Computed values

cubic niobium (Im-3m, no. 229), Ag diffusing by the vacancy mechanism, substituting for Nb, as a complex with a vacant Nb site by r2SCAN meta-GGA -> Bader charge of Ag (in the lowest state) -1.19 e, magnetic moment of Ag (in the lowest state) 0 μB, relaxation volume (in the lowest state) -8.9 Å³, shortest Ag-Nb distance (in the lowest state) 2.89 Å
4H-silicon carbide, N_C–N_i, most stable geometry for each charge state by DD-r2SCAN (remark: the pair may not be bound; not checked against measurements) -> lowest principal value of the elastic dipole (positive if it expands the crystal) (charge +2, Fermi level at the valence band top) 2.3 eV, middle principal value of the elastic dipole (positive if it expands the crystal) (charge +2, Fermi level at the valence band top) 6.9 eV, highest principal value of the elastic dipole (positive if it expands the crystal) (charge +2, Fermi level at the valence band top) 23.8 eV
clean Al(111) single-crystal surface, ordered monolayer of the carboxylic acid C8H8O2 (R-COOH → RCOO* + ½ H2, R = benzyl), packing density 4.84 molecules/nm², 2 per supercell by r2SCAN+rVV10 on rev-vdW-DF2 geometries (remark: not checked against measurements) -> work function of the uncoated surface 4.16 eV
tetragonal dititanium nitride (P4_2/mnm, no. 136), Hf diffusing by the vacancy mechanism, Ti-site species + V_Ti pair, chemical-potential range cut off by elemental precipitation or spontaneous vacancies, stability against other compounds not imposed by PBEsol on r2SCAN geometries (remark: the same calculation in r2SCAN missed its lab check; diffusion in real samples may be far faster) -> activation energy of diffusion with equilibrium vacancies (Ti-rich) 6.33 eV, activation energy of diffusion with equilibrium vacancies (N-rich) 4.12 eV
Si0.5Ge0.5(100)-(2×1), with one H on each dimer atom, gain peak (mostly the antisymmetric C-H stretch of CH3 bonded to C) in the infrared difference spectrum (after less before, reacting groups only, field normal to the surface, 20 cm-1 line width) of the step Si-H* + Hf(NEtMe)4 → Si-Hf(NEtMe)3* + HNEtMe, 1.2 nm² cell by r2SCAN+rVV10 (remark: one random arrangement of the alloy; the product may have lower forms) -> harmonic wavenumber 3091 cm-1
monoclinic zirconia (P2_1/c, no. 14), point defect N_i, total magnetization (μB): 0 for q = -1, 1 for q = -2 by HISS (remark: a lower electronic state was found; one charge is never the lowest (negative U); one vibration describes it poorly; the carrier changes its orbital on the way; the host also self-traps holes; such barriers missed their lab check, and real ones can be far lower) -> classical capture barrier from the configuration-coordinate curves (hole capture at charge -2) 1.12 eV
gaseous GaH(OH2), name: aquahydridogallium by G0W0@ωB97X-D3(BJ)//ωB97X-D3(BJ) (remark: not checked against measurements) -> binding energy of occupied level 2 (counted from the highest, with levels of like energy grouped) 12.1 eV, binding energy of occupied level 3 (counted from the highest, with levels of like energy grouped) 14.0 eV, binding energy of occupied level 4 (counted from the highest, with levels of like energy grouped) 16.1 eV, binding energy of occupied level 5 (counted from the highest, with levels of like energy grouped) 20.0 eV, binding energy of occupied level 6 (counted from the highest, with levels of like energy grouped) 25.4 eV, binding energy of occupied level 7 (counted from the highest, with levels of like energy grouped) 33.5 eV
a-Ga2O3, Ga atom (bonded to 4 O; 3.31 Å from the defect) at interstitial H (charge +1; as a hydroxyl; nearest metals Ga at 2.3 Å, Ga at 2.3 Å, Ga at 2.5 Å, Ga at 2.5 Å and Ga at 3.1 Å) by r2SCAN meta-GGA (remark: not checked against measurements; a learned potential made the glass; without the cell's charged background, about 0.2 eV higher per unit of positive charge; with the core hole its sign may differ) -> initial-state Ga 1s binding-energy shift (relative to its element's mean in the defect-free film) 0.49 eV, initial-state Ga 1s binding-energy shift (relative to the same atom without the defect) 0.05 eV
F_i at the Σ3 (112)[1-10] symmetric tilt GB of fluorite-structured CoSi2, A = 1.04 nm² per solute by DFT (PBEsol) (remark: not checked against measurements) -> segregation energy from its most stable form, which pushes one Co off its site into an interstice, in bulk CoSi2 (negative if bound) (most stable site) -1.44 eV
TiN(111)/o-Hf0.5Zr0.5O2/TiN(111) capacitor with 5.6 excess O atoms/nm², Ti atom (bonded to 3 N at 2.00 to 2.18 Å, 3 O at 2.17 to 2.66 Å and 1 F at 2.41 Å; bonded to the added F; in the electrode's outer plane that the polarization points towards) at interstitial F (1.6 Å into the electrode from the electrode's outer plane that the polarization points towards) in a stack by LAK ΔSCF on r2SCAN geometries (remark: atoms' shifts narrowly missed their lab check; one small model of the interface; the oxide has a head-to-head domain wall; includes a wider rearrangement of the stack; atoms move off their sites; the defect has rebonded away from its first site) -> core-level Ti 2p binding-energy shift (relative to the same atom without the defect) 0.12 eV
Ga interstitial near the amorphous Al2O3/amorphous InGa3Zn2O8 interface, interface 1, 1.8 Å into a-InGa3Zn2O8, charge +3: bonded to 4 O, charge +1: bonded to 3 O + 1 Zn by TASK (remark: one site in one model; a metastable level in HSE06; includes a wider rearrangement of the stack; not converged with the cell's size; the same calculation in HSE06 missed its lab check) -> transition level above valence band of amorphous InGa3Zn2O8 (+2/+1) 1.52 eV
tungsten (110) after deposition of 14.2 F per nm² onto the bare surface, one impact of a neutral 25 eV Ar atom, incident along the normal, on a line that passes 1.68 Å from F 1.6 Å above the top and 1.37 Å from F 1.3 Å above the top, slab at 0 K by r2SCAN molecular dynamics (remark: one trajectory, not a mean) -> kinetic energy of the atoms that stay (at the run's end, after 537 fs) 5.17 eV, gain in potential energy (at the run's end, after 537 fs) 6.71 eV, energy carried off by the damping that stands for the surrounding solid (at the run's end, after 537 fs) 7.88 eV
uncovered (0001) face of ruthenium, gain peak (mostly the C-H stretch of CH3 bonded to Al and Ru) in the infrared difference spectrum (after less before, reacting groups only, field normal to the surface, 20 cm-1 line width) of the step AlMe3 → AlMe2* + Me*, supercell cross-section 1.0 nm² by r2SCAN+rVV10 (remark: such values missed their lab check in r2SCAN+rVV10; the product may have lower forms) -> harmonic wavenumber 2976 cm-1
additional B atom in a-Ti42Si8N50, averaged over supercells, no ZPE correction by PBEsol on rescaled r2SCAN geometries (remark: not checked against measurements; a most stable site has a host atom moved to another place, and a lower one may have been missed; the glass itself settled at a site, which makes this unsure; a cell of the glass isn't fully settled; a learned potential made the glass) -> solution energy at the most stable site (per atom, from α-rhombohedral B) -1.04 eV
amorphous Ga-Zn mixed oxide with a molar Ga-to-Zn ratio of 1:2, H atom (neighbours Ga at 1.63 Å (which has 4 O), Zn at 1.76 Å (3 O); nearest O at 2.46 and 2.52 Å) at an O vacancy with one H 3.9 Å away (charge -1; as H on metal; the missing O was bonded to 1 Ga and 3 Zn; the metals nearest to the vacant site are Zn at 1.5 Å, Zn at 1.6 Å, Zn at 1.8 Å, Zn at 2.0 Å and Zn at 3.3 Å) by r2SCAN meta-GGA (remark: such values missed their lab check, which had only other elements; a learned potential made the glass; metals trap two of the electrons, and in HSE06 such forms are almost never as stable as charge +1) -> quadrupole coupling C_Q of ²H 0.089 MHz, field-gradient asymmetry η 0.05
homogeneous gas-phase protolytic reaction between Ta(CH3O)2Br3 and CH3OH producing Ta(CH3O)3Br2 and HBr by ωB97M-V//ωB97X-D3(BJ) (remark: this method missed its lab check on transition metals' reaction enthalpies) -> reaction enthalpy at 298 K -14.5 kJ/mol, Gibbs energy of reaction at 100 °C and 1 bar -9.7 kJ/mol, Gibbs energy of reaction at 200 °C and 1 bar -8.3 kJ/mol, Gibbs energy of reaction at 300 °C and 1 bar -7.1 kJ/mol, Gibbs energy of reaction at 400 °C and 1 bar -5.9 kJ/mol
Si vacancy on the Si termination of C40-phase NbSi2(10-11), outermost atoms shifted to the lowest-energy configuration found without enlarging the as-cut cell by r2SCAN meta-GGA (remark: this method missed its lab check on pure metals' adatoms; its lowest form is 2 × Si vacancy plus Si adatom; a lower path may exist; this form of the face wouldn't be stable in equilibrium) -> migration barrier (along [010]) 1.17 eV, activation energy of diffusion, formation plus migration (along [010], stoichiometric crystal at 300 °C) 1.36 eV, migration barrier counted from the lowest metastable state on its path (along [010]) 0.98 eV, saddle-point energy relative to the unreconstructed defect (along [010]) 1.00 eV, migration barrier (across [010]) 1.29 eV, activation energy of diffusion, formation plus migration (across [010], stoichiometric crystal at 300 °C) 1.48 eV
beta-Si3N4 (P63/m), Mg on Si's site next to interstitial O, charge -1, spin 1/2, about Cs symmetry, nucleus: N with 1 O at 1.34 Å, 2 Si at 1.79 Å and 1 Mg at 2.22 Å, 1.34 Å from the atom with the most spin by HSE06 hybrid DFT -> isotropic ¹⁴N hyperfine coupling a 14.8 MHz, axial ¹⁴N hyperfine coupling b (A∥ = a + 2b) 14.8 MHz, quadrupole coupling eQVzz/h of ¹⁴N 4.29 MHz, field-gradient asymmetry η 0.04, net spin on the atom (in its Voronoi cell) 0.270 electrons, net s spin on the atom (in its PAW sphere) 0.008 electrons
cubic tungsten mononitride (Pm-3m, no. 221), Ta in solid solution, Δμ_i ≤ 0 and vacancy E_f ≥ 0 as the only bounds on the rich limits, no limits from other compounds by optB86b-vdW on r2SCAN geometries (remark: not checked against measurements) -> equilibrium activation energy of diffusion as an interstitial, from its most stable site (W-rich) 7.81 eV, equilibrium activation energy of diffusion as an interstitial, from its most stable site (N-rich) 8.90 eV
a-In–Ga–Zn–O with cation ratio In:Ga:Zn = 2:1:1, O atom (neighbours Zn at 1.96 Å (which has 4 O), In at 2.12 Å (6 O), In at 2.22 Å (6 O), In at 2.32 Å (5 O); 2.15 Å from the defect) at an O vacancy (charge 0; the missing O was bonded to 3 In and 1 Zn; nearest metals In at 1.8 Å, Zn at 2.1 Å, In at 2.3 Å, In at 2.3 Å and Ga at 3.3 Å) by HSE06 on r2SCAN geometries (remark: such values missed their lab check; a learned potential made the glass) -> quadrupole coupling C_Q of ¹⁷O -2.78 MHz, field-gradient asymmetry η 0.78
diffusion of the pair of substitutional Si and a vacancy on Ta sites along the Σ7 (21-30) twin boundary in WC-type TaN by DFT (PBEsol) (remark: not checked against measurements) -> migration barrier (along [0001]) 3.55 eV, migration barrier (along [4-510]) 5.75 eV
alpha-alumina (R-3c, no. 167), point defect Cd_Al, charge +1, spin 1, about C3 symmetry, nucleus: Al with 6 O at 1.84 to 2.01 Å, 2.01 Å from the atom with the most spin by r2SCAN on HSE06 geometries (remark: the isotropic part lacks core polarization) -> isotropic ²⁷Al hyperfine coupling a -5.89 MHz, axial ²⁷Al hyperfine coupling b (A∥ = a + 2b) 0.17 MHz
hexagonal lanthanum oxide (P-3m1, no. 164), point defect C_La, total spin moment of 0 μB in the -1 charge state and 1 μB in the -2 charge state, with a metastable structure in the -1 charge state by HISS + one-dimensional multiphonon theory with HSE06 coupling (remark: it has rearranged away from the named sites; one charge is never the lowest (negative U); the same atoms are lower as another defect; from an extrapolated curve; such values missed their lab check badly, and real capture can be far faster) -> direct multiphonon capture cross-section at 300 K (electron capture at charge -1) 4.2e-16 cm²
Si(111):H (one H per top Si atom) after exchange of 5.2 H per nm² for Cl, one impact of a neutral 50 eV Ar atom, at the instant of maximum force on the projectile, normal incidence onto a 0 K slab, aimed 0.1 Å from the highest Si, flight line 0.10 Å from H (1.5 Å above the top) and 0.10 Å from Si (at the top) by r2SCAN+rVV10 on r2SCAN geometries (remark: not checked against measurements; one trajectory, not a mean) -> potential energy (relative to the slab at rest and the projectile far away) 12.50 eV
a-In–Ga–Zn–O with cation ratio In:Ga:Zn = 2:1:3, Ga atom (bonded to 4 O; 3.48 Å from the defect) at an O vacancy holding one H (charge +1; as H on metal; the missing O was bonded to 2 In and 2 Zn; nearest metals Zn at 2.0 Å, In at 2.1 Å, In at 2.4 Å, Zn at 2.5 Å and Zn at 3.5 Å) by LAK on r2SCAN geometries (remark: such values missed their lab check; a learned potential made the glass) -> quadrupole coupling C_Q of ⁷¹Ga 14.4 MHz
SiCl2SiCl3/C54-TiSi2(131) (Si/Ti-terminated, axis convention a < b < c) by RPBE//rev-vdW-DF2 (remark: the same calculation in rev-vdW-DF2 missed its lab check; some starts fell apart, so it may be short-lived) -> formation energy (against HCl(g), SiH4(g) and H2(g)) -4.45 eV
fluorine-terminated m-HfO2(-111) with a F surface density of 18.3 nm⁻², reaction Hf* + 4 F* + PMe3(g) → Hf vacancy + HfF4(PMe3)(g) at a top Hf atom (originally bonded to 6 F; already out on the surface, 6.3 Å from its lattice site), with surface reconstruction, 1.31 nm² surface cell by HSE06-D3(BJ)//r2SCAN+rVV10 (remark: not checked against measurements; the surface has many rebuilt forms, and lower ones may exist; the surface is metastable, as it has a lower form) -> overall reaction energy per atom removed 1.49 eV
amorphous In-Zn oxide (In:Zn = 2:1), In atom (bonded to 6 O at 2.07 to 2.33 Å), defect-free, quenched sample 6 by r2SCAN meta-GGA (remark: such values missed their lab check, which had only other elements; a learned potential made the glass) -> quadrupole coupling C_Q of ¹¹⁵In 172 MHz, field-gradient asymmetry η 0.69
Nb adatom at a close-packed Ag(100) step by transition-state theory on PBEsol with r2SCAN+rVV10's prefactor (remark: the same calculation in r2SCAN+rVV10 missed its lab check on barriers; the adatom is metastable, as it's lower once it enters or rearranges the surface) -> rate per path of hopping on the terrace (25 °C) 1.7 s⁻¹, rate per path of hopping on the terrace (100 °C) 500 s⁻¹, rate per path of hopping on the terrace (250 °C) 310000 s⁻¹, rate per path of hopping on the terrace (400 °C) 1.1e+07 s⁻¹
elementary step CCHCHO* + * → CHCHC* + O* on Pt(111) by harmonic transition-state theory on rev-vdW-DF2 (remark: this method missed its lab check on barriers) -> log10 of the forward rate constant in s⁻¹ (200 °C) -8.0, log10 of the forward rate constant in s⁻¹ (300 °C) -4.3, log10 of the forward rate constant in s⁻¹ (400 °C) -1.8, log10 of the backward rate constant in s⁻¹ (300 °C, per site at unit coverages) 3.1
zinc-blende GaP (F-43m), S on P's site next to a vacancy of Ga, charge 0, spin 1, about C3v symmetry, nucleus: P with 3 Ga at 2.34 to 2.36 Å, with the most spin, mean of 3 alike by PBEsol on HSE06 geometries -> net spin on the atom (in its Voronoi cell) 0.365 electrons
uncovered (111) face of copper, surface Cu atom (bonded to 9 Cu, and to W of the adsorbate; 0.1 Å below the adsorbate-free surface's top heavy atom; one of 2 alike) beside the adsorbed product of the step W(CO)5* → W(CO)4* + CO* (earlier: W(CO)6 dissociates at its bond to CO), adsorbed at an areal density of 1.14/nm² by PBEsol ΔSCF on r2SCAN+rVV10 geometries (remark: its lab check passed, but had no case like this; the product may have lower forms) -> core-level Cu 2p3/2 binding energy (from the Fermi level, calibrated to one measured line) 932.72 eV, core-level Cu 2p3/2 binding-energy shift (relative to the substrate's own line) -0.09 eV